Computed values

1. Ti2Ag5 (110) (#139), 6.1 Å thick: hybrid DFT (HSE06) calculated band gap 0.00 eV
2. NiCuZnAl (110) (#99), 4.1 Å thick: DFT (PBEsol) calculated band gap 0.00 eV
3. HfAu5 (010) (#65), 18.1 Å thick: hybrid DFT (HSE06) calculated band gap 0.00 eV
4. ZrBi (101) (#129), 13.4 Å thick: hybrid DFT (HSE06) calculated band gap 0.00 eV
5. Pd7Au5 (C2/m): DFT (PBEsol) calculated band gap 0.00 eV
6. ordered LaCuAl1.5Ga1.5 (#5): hybrid DFT (HSE06) calculated band gap 0.00 eV
7. Mg4PtCu (100) (#97), 6.4 Å thick: optB88-vdW calculated band gap 0.00 eV
8. Nb3W4Mo (#99): hybrid DFT (HSE06) calculated band gap 0.00 eV
9. NpAsTe (P4/nmm), (100) surface, 10.1 Å film: DFT (PBEsol) calculated band gap 0.00 eV
10. ordered Ga0.75Al0.25P0.5As0.5 (#42): hybrid DFT (HSE06) calculated band gap 1.94 eV
11. V2CdBr6 (#12), isolated sheet, layer count 1: rVV10 (remark: not the ground state) calculated band gap 1.02 eV
12. Hf4SnC2Se (11-20) (#187), 8.4 Å thick: DFT (r2SCAN) calculated band gap 0.00 eV
13. V2AgGa (#11): DFT (LDA) calculated band gap 0.00 eV
14. NbPd (110) (#123), 11.8 Å thick: r2SCAN+rVV10 calculated band gap 0.00 eV
15. TiNbMoCo (Imm2): AM05 calculated band gap 0.00 eV
16. GaAl2In2BP6 (#8): M05 calculated band gap 2.26 eV
17. YPt2Sn, (10-10) thin film, t ≈ 12 Å, outermost Pt atoms replaced with Ni: HISS calculated band gap 0.00 eV
18. Pt2Ni5 (#12): PBEsol+DMFT calculated band gap 0.00 eV
19. Gd2B3C2 (010) (#65), 13.6 Å thick: PBEsol+SOC calculated band gap 0.00 eV
20. GeAs5 (#12): hybrid DFT (HSE06) calculated band gap 0.00 eV
21. ordered Cs0.5Rb0.5BrF (#107): hybrid DFT (HSE06) calculated band gap 3.80 eV
22. PtNi6Cu (#123): HISS calculated band gap 0.00 eV
23. Fr4RbBr5 (010) (#71), 10.9 Å thick: DFT (PBEsol) calculated band gap 3.90 eV
24. W2Pt4Ni3, (100) thin film, around 8 Å in thickness, indices relative to the ordered structure's axes: hybrid DFT (HSE06) calculated band gap 0.00 eV